Computed values

When MgZnS$_2$ in I-42d is calculated with DFT-LDA (remark: doubtful: it includes the strain energy of another functional's geometry), the ΔH$_f$ is -1.19 eV/atom. When B$_4$PAsSb$_2$ in Pmm2 is calculated with DFT-LDA, the ΔH$_f$ is 0.16 eV/atom. We ran r²SCAN on rubidium potassium thallium chloride (RbK2TlCl4) in P2/m, no. 10 and found that its ΔH$_f$ is -1.97 eV/atom. We ran GGA-PBEsol on VRuIr$_6$ in P4/mmm and found that its ΔH$_f$ is -0.23 eV/atom.